DFT results

## Rb2K2AlGa3H16 in Fmmm
PBEsol results
remark: doubtful: the cell and its end members may not have kept one structure
enthalpy of mixing ΔH_mix from the Cmmm end members RbKAl2H8 and RbKGa2H8: 1.502 meV per atom

## SnGeSi4 in Imm2, neutral Sn antisite on the Ge site (Sn_Ge), supercell of 30 atoms
HSE06@PBE results
calculated widest band gap in the vicinity of the Fermi level: 0.973 eV
calculated HOMO-LUMO energy gap ΔEHL: 0.973 eV

## C, isolated sheet
PBEsol+D3 results
WF: 4.31 eV

## SnGeS2Se2 in Pm, isolated sheet, 1 layer thick
LDA results
calculated band-gap energy: 0.29 eV

## auricupride (AuCu3), (111)-oriented surface, film thickness 4.3 Å
PBE results
density of states within about 0.2 eV of the Fermi energy: 0.306 states/eV per atom

## TiSiN2O in Cc, (010)-oriented surface, film thickness 5.8 Å
r2SCAN results
electron affinity: 3.08 eV

## hcp Cu in P6_3/mmc, (0001)-oriented surface, film thickness 19.1 Å
PBE results
surface energy σ: 1.24 J/m²
lab value: Cu (Fm-3m): mean surface energy = 1.7 J/m² (approximate, solid-vapour)

## CdO in F-43m, (110)-oriented surface, film thickness 9.1 Å
RPBE+D3 results
electron affinity: 4.91 eV

## Cu2GeSe4 in I-42m, (101) surface, 4.8 Å film
LDA results
WF: 5.85 eV

## GaAl2As3 in P3m1, (11-20) surface, 8.0 Å film
PBE results
remark: doubtful: it includes the strain energy of another functional's geometry
surface energy σ: 0.65 J/m²

## strontianite (SrCO3) in Pnma, (001)-oriented surface, film thickness 12.6 Å
PBEsol results
remark: doubtful
electron affinity: 0.72 eV

## cubic perovskite CaTiO3
AM05+U results
bulk modulus: 181 GPa
lab value: CaTiO3 (GdFeO3-type perovskite, Pnma): bulk modulus = 171 GPa (isothermal, from high-pressure compression)

## W4SSe7 in P3m1, Bi substituting for Se (site 2 of 7), 1 in 21
HSE06 results
remark: doubtful: the moment doesn't fit the electron count, so bands are partly filled on this k-mesh
calculated widest band gap in the vicinity of the Fermi level: 0.545 eV
calculated HOMO-LUMO energy gap ΔEHL: 0.000 eV
total magnetic moment per cell: 0.500 μB
largest local magnetic moment (spin contribution): 0.155 μB

## TaNb2N3 in Cm, (010)-oriented surface, film thickness 7.3 Å
PBE results
density of states within about 0.2 eV of the Fermi energy: 0.544 states/eV per atom

## Hg5S4Te in I-4m2, P incorporated on the Te sublattice (P_Te), substituted fraction x = 1/5
LDA results
remark: doubtful
total magnetic moment per cell: 0.000 μB
largest local magnetic moment (spin contribution): 0.000 μB

## tetragonal HfO2
r2SCAN results
remark: doubtful: it includes the strain energy of another functional's geometry
formation energy from the elements: -3.75 eV per atom
lab value: HfO2 (phase not stated): formation enthalpy = -273.6 kcal/mol (298.15 K, combustion calorimetry)

## BaAg2TiSe4 in I222, (001)-oriented surface, film thickness 8.4 Å
PBEsol results
electron affinity: 4.36 eV

## NaLiNb2O6 in R3, neutral Li antisite on the Nb site (Li_Nb) (site 1 of 2), supercell of 40 atoms
vdW-DF-cx results
total magnetic moment per cell: 4 μB
largest local magnetic moment (spin contribution): 0.744 μB

## TaSiC2 in P3m1, Ga incorporated on the Si sublattice (Ga_Si) (site 3 of 3), substituted fraction x = 1/9
PBE results
density of states within about 0.4 eV of the Fermi energy: 0.251 states/eV per atom

## CoCu in P-3m1
EAM (force field) results
isotropic shear modulus μ (Hill approximation): 56.61 GPa
polycrystalline Young's modulus (Hill): 150.3 GPa
elastic stiffness c11: 250.7 GPa
elastic stiffness c12: 108.8 GPa
elastic stiffness c13: 83.03 GPa
elastic stiffness c33: 253.2 GPa

## GaAs in P3m1, Mn incorporated on the Ga sublattice (Mn_Ga), substituted fraction x = 1/18
LDA results
total magnetic moment per cell: 4 μB
largest local magnetic moment (spin contribution): 4.115 μB

## Zr6AlSn in Pm-3, Zn incorporated on the Al sublattice (Zn_Al), substituted fraction x = 1/4
LDA results
density of states within about 0.4 eV of the Fermi energy: 1.194 states/eV per atom

## AuMg, (110) slab, t ≈ 9 Å, outermost Au atoms replaced with Ag
PBE+D3(BJ) results
calculated band-gap energy: 0.00 eV

## chalcopyrite-type LiPN2, (110)-oriented surface, film thickness 9.7 Å
r2SCAN results
ionisation energy: 6.35 eV

## GeSi2N4 in Pm, Al incorporated on the Si sublattice (Al_Si) (site 4 of 4), substituted fraction x = 1/8
PET-OMat-S (machine-learned potential) results
ΔE_sub: 0.76 eV

## Ag3AuS2 in R32, (0001)-oriented surface, film thickness 11.0 Å
HSE06@PBE results
ionisation energy: 6.33 eV

## AgCuIn4 in I422, neutral Cu vacancy, 24-atom cell
PBEsol results
density of states within about 0.4 eV of the Fermi energy: 0.411 states/eV per atom

## FeTeS in Pmn21, (100) surface, 9.0 Å film
PBEsol results
remark: doubtful
surface energy σ: 1.17 J/m²

## ordered chalcopyrite ZnSnP2, Au incorporated on the Zn sublattice (Au_Zn), substituted fraction x = 1/8
PET-OMat-S (machine-learned potential) results
ΔE_sub: 1.08 eV

## LaAgZnAs2 in P3m1
PBE+D3(BJ) results
remark: doubtful: it includes the strain energy of another functional's geometry
formation energy from the elements: -0.66 eV per atom

## Y2ScAlO6 in P-6m2, (11-20)-oriented surface, film thickness 7.0 Å
PBEsol results
calculated direct gap Eg,dir: 3.217 eV

## InGaS2 in P6_3mc, Co incorporated on the In sublattice (Co_In), substituted fraction x = 1/8
PET-OMat-S+D3(BJ) (machine-learned potential) results
ΔE_sub: 1.75 eV